Computed values

La on Hf's site in a stack of amorphous HfO2 between Ru(0001) electrodes, in the a-HfO2 dielectric, 5.4 Å from the terminating plane of the electrode at interface 1, first shell of 8 O, density per area 10.5×10¹³ cm⁻²
functional: LAK
remark: one site in one model
charge state at the electrode Fermi level: -1 e
number of electrons donated to the metal gate by the defect, Bader partitioning: -0.44
Bader charge of the La atom: 2.16 e

Ti3AlC(001)/m-HfO2(001)/Ti3AlC(001) stack with an interstitial O, 7.5×10¹³ defects/cm² in monoclinic HfO2, 4.7 Å from the electrode's outermost atomic layer at interface 1
functional: HSE
remark: one site in one model; the defect moves or rebonds away from this site; the charge is unsure; run without spin
charge state at the electrode Fermi level: -2 e

O interstitial in a stack of monoclinic HfO2(010) between two TiN(001) electrodes with 3.7 more O per nm², 9.4×10¹³ defects/cm² in monoclinic HfO2, 6.7 Å from the electrode's outermost atomic layer at interface 1
functional: HSE
remark: one site in one model
charge state at the electrode Fermi level: -2 e
number of electrons donated to the metal gate by the defect, Bader partitioning: -0.84
closest-neighbor bond length of the O atom, to Hf: 2.100 angstrom
Bader charge of the O atom: -1.38 e

Ti substituting for Al in a stack of amorphous Al2O3 sandwiched between TiN(001) electrodes, with 5.2 nm⁻² of excess O, in the a-Al2O3 dielectric, 9.4 Å from the terminating plane of the electrode at interface 1, first shell of 4 O, density per area 8.6×10¹³ cm⁻²
functional: r²SCAN
remark: one site in one model
charge state at the electrode Fermi level: 1 e
number of electrons donated to the metal gate by the defect, Bader partitioning: 0.36
Bader charge of the Ti atom: 2.30 e
closest-neighbor bond length of the Ti atom, to O: 1.800 angstrom